Task: estimate the r2SCAN+rVV10 result for an unsupported 8-cation-layer Hf$_{0.5}$Zr$_{0.5}$O$_{2}$ (-101) slab cleaved from the monoclinic P21/c phase (Hf and Zr in alternate planes, with 1 HF taken up on each face per 35 Å² cell) (remark: not checked against measurements).
Answer: mean d(cation–F) for 1-coordinate F at the surface 1.92 Å, Bader charge averaged over surface F atoms with 1 cation–F bond -0.71 e, average surface M–O_3c bond length 2.10 Å, average Bader charge of surface O_3c -1.31 e, ⟨d$_{M}$–OH⟩ for surface μ_2-OH 2.18 Å and average Bader charge of surface OH bonded to 2 cations -0.68 e

Q: What does r2SCAN+rVV10 give for a free-standing (111) film of 8 cation layers cut from polar orthorhombic (Pca21) HfO2 (polar axis c, with 1 × (F⁻ added on the positive face and O replaced by F on the negative face) per 45 Å² cell) (remark: not checked against measurements)?
A: The mean bond length of F bound to 1 cation (at the polarization's positive face) is 1.94 Å, the mean Bader charge of F bound to 1 cation (at the polarization's positive face) is -0.72 e, the mean bond distance from O to its 2 nearest-neighbor cations at the surface the polarization points toward is 1.98 Å, the mean QTAIM charge of O with 2 nearest-neighbour cations at the polarisation's positive face is -1.24 e, the mean bond distance from O to its 3 nearest-neighbor cations at the surface the polarization points toward is 2.15 Å and the mean QTAIM charge of O with 3 nearest-neighbour cations at the polarisation's positive face is -1.33 e.